Within DFT-r2SCAN, Ge6Mo2Ti (No. 21) is found to have a principal component of the electric field gradient at the titanium site of -1.57 ×10²¹ V/m², a titanium electric field gradient (EFG) asymmetry parameter of 0.20, a size of the Ti NMR quadrupolar coupling C_Q of 9.40 MHz, a highest Ti NQR frequency of 2.01 MHz, a principal component of the electric field gradient at the molybdenum site of 1.14 ×10²¹ V/m² and a molybdenum electric field gradient (EFG) asymmetry parameter of 0.95.